Calculations on hexagonal KCaCO₃F in P-6m2 with HSE yield a formation energy of -2.54 eV/atom.

Calculations on rhombohedral HgZn₃OTe₃ in R3m with r²SCAN yield a formation energy of -0.42 eV/atom.

With r²SCAN, we obtain for cubic La₄N₃ in Pm-3m a formation energy of -1.29 eV/atom.

With r²SCAN, we obtain for tetragonal K₃O₄Cl in I4/mmm a formation energy of -1.13 eV/atom.

With GGA-PBEsol, we obtain for Ba3As2Bi in P-62m a formation energy of -0.98 eV/atom.

Calculations on orthorhombic TiNbMg in Imm2 with r²SCAN+SOC (remark: doubtful: it includes the strain energy of another functional's geometry) yield a formation energy of 0.18 eV/atom.

With HSE, we obtain for orthorhombic ZrTa₃Ga₂ in Fmm2 a formation energy of -0.38 eV/atom.

Calculations on cubic Ca₂AuBi in Fm-3m with GGA-PBEsol yield a formation energy of -0.83 eV/atom.

Calculations on rhombohedral Sc₂Zn₃Ge in R-3m with r²SCAN yield a formation energy of -0.45 eV/atom.

Calculations on tetragonal Na₂BaPtO₄ in I-4m2 with GGA-PBEsol yield a formation energy of -1.48 eV/atom.

With optB88-vdW, we obtain for tetragonal CaTiPt₂Ge in I-4m2 a formation energy of -0.86 eV/atom.

Calculations on monoclinic Be₂Si₂N₃Sb in C2 with PET-OMAD-S (machine-learned potential) yield a formation energy of -0.63 eV/atom.

Calculations on cubic ReGe in P2₁3 with DFT-LDA yield a formation energy of 0.08 eV/atom.

Calculations on trigonal SrBe₂P₂ in P-3m1 with GGA-PBEsol yield a formation energy of -0.71 eV/atom.

Calculations on orthorhombic AuBPAs in Pmm2 with HSE (remark: doubtful: it includes the strain energy of another functional's geometry) yield a formation energy of -0.05 eV/atom.

Calculations on W2CuAl in Pmmm with r²SCAN yield a formation energy of 0.18 eV/atom.

Calculations on ZrTiRu in I4mm with RPA@r²SCAN yield a formation energy of -0.42 eV/atom.

With r²SCAN, we obtain for monoclinic Nb₂Ta in C2/m a formation energy of 0.00 eV/atom.

With PET-MAD-S 1.6 (machine-learned potential), we obtain for trigonal Ca₃S₂Se in P-3m1 a formation energy of -2.43 eV/atom.

With r²SCAN, we obtain for tetragonal ordered Hf₀.₅Zr₀.₅Zn in P4/mmm a formation energy of -0.28 eV/atom.

Calculations on rhombohedral Co₃IrSb₄Te₄ in R3 with SCAN (remark: doubtful: it includes the strain energy of another functional's geometry) yield a formation energy of -0.26 eV/atom.

With mBEEF, we obtain for CsRbLiInH6 in P3m1 (remark: doubtful: the cell isn't fully relaxed) a formation energy of -0.20 eV/atom.

With SevenNet-0 (machine-learned potential), we obtain for K2PdF3Br in Amm2 a formation energy of -1.93 eV/atom.

With GGA-PBEsol, we obtain for rhombohedral MgTaN₂ in R-3m a formation energy of -1.21 eV/atom.